Formula & Symmetry & System & Functional & Remark & Result \\
\hline
RuAl(110) (clean surface) & - & surface Ru atom (bonded to H, 6 Al and 4 Ru; level with the adsorbate-free surface's top heavy atom) beside intact adsorbed dicobalt hexacarbonyl tert-butylacetylene, θ = 1.00 nm⁻² & r2SCAN on r2SCAN+rVV10 geometries & partly dissociated, with a bond stretched by over 18%; at best metastable, as a reacted form is lower & atoms-in-molecules (AIM) charge on Ru in the ground state -1.76 e; net Bader charge of the core-ionized ruthenium atom, core-hole charge included -1.59 e \\
clean (0001) surface of ruthenium & - & Ru atom (in C7H9Ru; bonded to 5 C, and to 3 Ru of the surface) of the adsorbed product of the step Ru(EtCp)2 → Ru(EtCp)* + EtCp*, θ = 0.99 nm⁻² & r2SCAN on r2SCAN+rVV10 geometries & the product may have lower forms & atoms-in-molecules (AIM) charge on Ru in the ground state 0.18 e; net Bader charge of the core-ionized ruthenium atom, core-hole charge included -0.11 e; adsorbate's uptake of Bader electrons in response to core ionisation (overstates the charge transfer) 1.18 \\
Ru atom dissolved interstitially in amorphous GeSe & - & net charge -1, mean of per-cell minimum-energy sites & r2SCAN & a learned potential made the glass; charge or spin leaves the guest in some cells; an electronic state is unsure & Bader charge on the Ru atom -0.08 e; net spin moment 1 μB \\
Ni₂Si & Pnma & vacancy-mediated migration of Ru, replacing nickel, paired with a nickel vacancy, b the shortest and c the longest axis & r2SCAN & - & Bader charge of Ru in the lowest-energy configuration -0.61 e; Ru magnetic moment in the lowest-energy configuration 0 μB; defect relaxation volume in the ground state -0.7 Å^3; d_min(Ru-Si) in the lowest-energy configuration 2.40 Å; d_min(Ru-Ni) in the lowest-energy configuration 2.58 Å \\
Ru atom dissolved interstitially in amorphous Y₂O₃ & - & net charge +3, mean of per-cell minimum-energy sites & r2SCAN & a learned potential made the glass & Bader charge on the Ru atom 1.33 e; net spin moment 3 μB \\
hydroxylated (1̄11) surface of monoclinic ZrO₂ with 4.5 bridging OH groups per nm² & - & Ru atom (bonded to 10 C) of intact adsorbed Ru(EtCp)2, θ = 0.75 nm⁻² & r2SCAN on r2SCAN+rVV10 geometries & - & atoms-in-molecules (AIM) charge on Ru in the ground state 0.60 e; net Bader charge of the core-ionized ruthenium atom, core-hole charge included 0.37 e; adsorbate's uptake of Bader electrons in response to core ionisation (overstates the charge transfer) 0.08 \\
HfC & Fm3̄m & vacancy-mediated migration of Ru, substitutional on the Hf site, paired with V_Hf & r2SCAN & - & net Bader charge of the Ru atom in the transition state 0.38 e; m_Ru at the TS 0 μB; relaxation volume at the saddle point -1.4 Å^3; closest Ru-C contact in the saddle-point configuration 1.99 Å \\
Ru atom dissolved interstitially in amorphous TeO₂ & - & net charge +4, mean of per-cell minimum-energy sites & r2SCAN & a learned potential made the glass & Bader charge on the Ru atom 1.87 e; net spin moment 2 μB \\